Crystal & Space group & Theory & Result \\
\hline
La$_{2}$Zn$_{7}$Al intermetallic & P$\bar{4}$m2 & r²SCAN & interband ε2 (0.5 eV) 65; interband ε2 (0.75 eV) 43; interband ε2 (1 eV) 27; interband ε2 (1.25 eV) 22; interband ε2 (1.5 eV) 17; interband ε2 (2 eV) 18 \\
La$_{2}$Pd$_{6}$Si (lanthanum palladium silicide) & R$\bar{3}$m & r²SCAN & interband ε2 (3 eV) 14; interband ε2 (5 eV) 9.3 \\
CaMg$_{2}$Au$_{4}$ intermetallic & Immm & r²SCAN & interband ε2 (0.5 eV) 77; interband ε2 (0.75 eV) 56; interband ε2 (1 eV) 39; interband ε2 (1.25 eV) 27; interband ε2 (1.5 eV) 26; interband ε2 (2 eV) 11 \\
CaIrPtGa$_{2}$ intermetallic & P4/nmm & r²SCAN & interband ε2 (0.5 eV) 61; interband ε2 (0.75 eV) 46; interband ε2 (1 eV) 25; interband ε2 (1.25 eV) 25; interband ε2 (1.5 eV) 25; interband ε2 (2 eV) 21 \\
DyRu2SiC & Cmcm & r²SCAN & interband ε2 (0.5 eV) 64; interband ε2 (0.75 eV) 35; interband ε2 (1 eV) 27; interband ε2 (1.25 eV) 22; interband ε2 (1.5 eV) 18; interband ε2 (2 eV) 18 \\
AgBi$_{2}$GeTe$_{4}$ & P2/m & r2SCAN+rVV10 & interband ε2 (3 eV) 11; interband ε2 (5 eV) 1.9 \\
Ti$_{2}$Pd$_{3}$Zn intermetallic & P4mm & r²SCAN & interband ε2 (0.5 eV) 23; interband ε2 (0.75 eV) 29; interband ε2 (1 eV) 30; interband ε2 (1.25 eV) 22; interband ε2 (1.5 eV) 24; interband ε2 (2 eV) 17 \\
Ba$_{2}$NiPd intermetallic & R3m & r2SCAN+rVV10 & interband ε2 (3 eV) 7.4; interband ε2 (5 eV) 4.3 \\
Sc$_{4}$Pd$_{2}$Pt$_{3}$ intermetallic & C2/m & r²SCAN & interband ε2 (0.5 eV) 78; interband ε2 (0.75 eV) 56; interband ε2 (1 eV) 36; interband ε2 (1.25 eV) 23; interband ε2 (1.5 eV) 18; interband ε2 (2 eV) 12 \\
Mn4CoRu3 & P4/mmm & r²SCAN & interband ε2 (3 eV) 22; interband ε2 (5 eV) 9.2 \\
LaMgIr2Ge2 & P-3m1 & r²SCAN & interband ε2 (3 eV) 9.2; interband ε2 (5 eV) 7.8 \\
Ir$_{2}$In$_{2}$Ga intermetallic & Immm & r²SCAN & interband ε2 (3 eV) 8.1; interband ε2 (5 eV) 15 \\
BaSrCaAu$_{2}$ intermetallic & C2/m & r²SCAN & interband ε2 (0.5 eV) 64; interband ε2 (0.75 eV) 40; interband ε2 (1 eV) 31; interband ε2 (1.25 eV) 25; interband ε2 (1.5 eV) 18; interband ε2 (2 eV) 7.7 \\
Y$_{3}$RhAg$_{2}$In$_{3}$ intermetallic & P$\bar{6}$2m & r²SCAN & interband ε2 (3 eV) 10; interband ε2 (5 eV) 6.3 \\
La2Ir2In3 & C2/m & r²SCAN & interband ε2 (3 eV) 16; interband ε2 (5 eV) 8.8 \\
CaYPd intermetallic & I4mm & r²SCAN & interband ε2 (3 eV) 4.7; interband ε2 (5 eV) 5.8 \\
Ni$_{2}$InSn intermetallic & Pmm2 & r²SCAN & interband ε2 (3 eV) 12; interband ε2 (5 eV) 8.2 \\
Pd$_{2}$GaAl$_{8}$ intermetallic & C2/m & r²SCAN & interband ε2 (0.5 eV) 64; interband ε2 (0.75 eV) 61; interband ε2 (1 eV) 58; interband ε2 (1.25 eV) 62; interband ε2 (1.5 eV) 56; interband ε2 (2 eV) 41 \\
Ni$_{3}$AlSi (nickel aluminum silicide) & C2/m & r²SCAN & interband ε2 (3 eV) 10; interband ε2 (5 eV) 9.2 \\
Zr$_{6}$Rh$_{16}$Si$_{7}$ (zirconium rhodium silicide) & Fm$\bar{3}$m & r²SCAN & interband ε2 (3 eV) 17; interband ε2 (5 eV) 7.7 \\
Pt2Ga2Bi & I4/mmm & r²SCAN & interband ε2 (3 eV) 12; interband ε2 (5 eV) 8.1 \\
RhPt$_{6}$Cu$_{2}$ intermetallic & P4$_{2}$/mnm & r²SCAN & interband ε2 (3 eV) 13; interband ε2 (5 eV) 4.8 \\
NbNi6Zn5 & P2/m & r²SCAN & interband ε2 (0.5 eV) 83; interband ε2 (0.75 eV) 51; interband ε2 (1 eV) 40; interband ε2 (1.25 eV) 36; interband ε2 (1.5 eV) 30; interband ε2 (2 eV) 26 \\
Sc$_{3}$Mg$_{2}$Ru intermetallic & Cmmm & r²SCAN & interband ε2 (3 eV) 11; interband ε2 (5 eV) 6.9 \\
Ba$_{2}$AgZn$_{4}$Si$_{3}$ (barium silver zinc silicide) & P$\bar{4}$m2 & r²SCAN & interband ε2 (3 eV) 16; interband ε2 (5 eV) 6.4 \\
La2Rh2O7 & Fd-3m & r²SCAN & interband ε2 (3 eV) 7.7; interband ε2 (5 eV) 6.0 \\
Ag$_{2}$Ga$_{2}$Sn intermetallic & C2/m & r²SCAN & interband ε2 (3 eV) 13; interband ε2 (5 eV) 3.0 \\
BaSr3Mg8 & P3m1 & r²SCAN & interband ε2 (0.5 eV) 87; interband ε2 (0.75 eV) 62; interband ε2 (1 eV) 45; interband ε2 (1.25 eV) 26; interband ε2 (1.5 eV) 16; interband ε2 (2 eV) 6.3 \\
Y3Mg3IrPtCu & P-6 & r²SCAN & interband ε2 (3 eV) 10; interband ε2 (5 eV) 4.7 \\
Sc$_{3}$PdAl$_{3}$Ge$_{2}$ (scandium palladium aluminum germanide) & P$\bar{6}$2m & r²SCAN & interband ε2 (0.5 eV) 31; interband ε2 (0.75 eV) 14; interband ε2 (1 eV) 22; interband ε2 (1.25 eV) 23; interband ε2 (1.5 eV) 23; interband ε2 (2 eV) 23 \\
AcAu$_{3}$Si (actinium gold silicide) & I4mm & r²SCAN & interband ε2 (3 eV) 5.4; interband ε2 (5 eV) 7.9 \\
ScPdIn$_{5}$ intermetallic & P4/mmm & r²SCAN & interband ε2 (3 eV) 18; interband ε2 (5 eV) 4.8 \\